Computed values

NaLaLiInCl6 (R3); DFT-PBEsol; ΔE_f: -1.83 eV per atom
Ba4AsBiO (I4mm); DFT-PBEsol; ΔE_f: -1.54 eV per atom